Computed values

Task: estimate the r2SCAN result for the (10-11) surface of Pt2As [P63/mmc].
Answer: surface energy 1.14 J/m²

Q: What does r2SCAN+rVV10 give for Ta2Sc7RbB16O2 [P2/m, no. 10]?
A: The formation energy is -1.22 eV per atom.

Q: What does HSE06, with the vacuum from r2SCAN give for the Ta2SrBa2O5N2 (001) surface [I4/mmm, no. 139]?
A: The ionisation energy by HSE06 at the most stable face is 3.27 eV and the electron affinity by HSE06 is 1.02 eV.

Q: What does r2SCAN give for MoIn30MgO32 [P4mm, no. 99]?
A: The volume is 18.2 Å³ per atom.

Q: What does r2SCAN give for Hf7C5Bi4 [P-3m1]?
A: The calculated band gap is 0.00 eV.

Task: estimate the r2SCAN result for the HfInSc3N5 (10-17) surface [R3m, no. 160].
Answer: surface energy 1.38 J/m²

Q: What does r2SCAN+rVV10 give for Al3AsS3 [P3m1, no. 156]?
A: The formation energy is -0.98 eV per atom.

Q: What does r2SCAN+rVV10 give for Sn2RuBa6 [Fm-3m, no. 225]?
A: The formation energy is -0.34 eV per atom.

Task: estimate the PBEsol result for Ga2Pt2Mg3Na [P3m1, no. 156].
Answer: shear modulus 33 GPa and Young's modulus 86 GPa

Task: estimate the PBEsol result for the AlTa3Si5 (131) surface [C2, no. 5].
Answer: surface energy 2.33 J/m²

Task: estimate the r2SCAN+rVV10 result for Co2MoHfSi2 [Cmc21, no. 36].
Answer: shear modulus 137 GPa and Young's modulus 342 GPa

Q: What does r2SCAN+D4 give for BiCuOS [P4/nmm]?
A: The bulk modulus is 99 GPa.

Q: What does r2SCAN give for Zn17Zr18N36 [P3m1]?
A: The volume is 12.4 Å³ per atom.

Q: What does HSE06 give for LiSr2Mg2AlN4 [P21/c]?
A: The calculated least direct gap is 3.13 eV and the calculated band gap with spin-orbit coupling is 3.13 eV.

Task: estimate the r2SCAN+rVV10 result for Tl3CrSe3 [P21/m].
Answer: formation energy -0.58 eV per atom

Q: What does HSE06 give for ordered In0.5Ga0.5As [P-42c, no. 112]?
A: The calculated least direct gap is 0.70 eV and the calculated band gap with spin-orbit coupling is 0.59 eV.
When In0.5Ga0.5As (alloy) is measured, the band gap is 0.8 eV (polycrystal, 100 K, direct, n = 5e16 to 2.5e18 cm-3, photoconductivity). When In0.5Ga0.5As (alloy, F-43m) is measured, the band gap is 0.75 eV.

Q: What does r2SCAN+rVV10, averaged at 300 K give for Ge5O25As6 [R-3c, no. 167]?
A: The mean hole mass is 8.67 mₑ.

Task: estimate the r2SCAN result for Co8AgLi7C32O32 [Cm, no. 8].
Answer: formation energy -0.81 eV per atom

Task: estimate the r2SCAN+D4 result for W7Sb4Se14 [P-3, no. 147].
Answer: volume 24.4 Å³ per atom

Task: estimate the r2SCAN+rVV10 result for the MgBi2Te4 (110) surface [Fd-3m, no. 227].
Answer: surface energy 0.43 J/m²

Task: estimate the r2SCAN result for Ir5Nb3 [Fmm2, no. 42].
Answer: shear modulus 149 GPa and Young's modulus 382 GPa

Task: estimate the r2SCAN+rVV10 result for the HfGe7Se16 (201) surface [P-4, no. 81] (remark: may be polar).
Answer: surface energy 0.54 J/m²

Task: estimate the r2SCAN result for the CuPd6Fe (110) surface [Fm-3m, no. 225].
Answer: surface energy 1.77 J/m²

Q: What does r2SCAN+U give for Co8WO32S7 [Cmm2, no. 35]?
A: The density is 4.20 g/cm³ and the energy above competing phases is 18 meV/atom.

Q: What does r2SCANh give for Ta3YO9 [P21/m, no. 11]?
A: The volume is 12.3 Å³ per atom.

Q: What does r2SCAN give for Nb2InCS2 [R-3m, no. 166]?
A: The formation energy is -0.91 eV per atom.

Q: What does r2SCAN give for the CuNi5Ge3 (11-22) surface [P63/mcm, no. 193] (non-spin-polarized)?
A: The surface energy is 1.40 J/m².

Task: estimate the HSE06 result for PdMg2O4 [P1, no. 1].
Answer: calculated band gap 2.10 eV

Task: estimate the r2SCAN+rVV10 result for BiBa3As3 [P213, no. 198].
Answer: formation energy -1.14 eV per atom

Task: estimate the HSEsol result for Hg2SO3F4 [P21/c, no. 14].
Answer: calculated least direct gap 3.09 eV, calculated band gap with spin-orbit coupling 2.89 eV, density 6.39 g/cm³ and energy above competing phases 32 meV/atom

Task: estimate the r2SCAN+rVV10 result for La4O4N [R-3m, no. 166].
Answer: formation energy -3.12 eV per atom

Q: What does r2SCAN+U give for VP2O7 [P-1, no. 2]?
A: The shear modulus is 41 GPa and the Young's modulus is 94 GPa.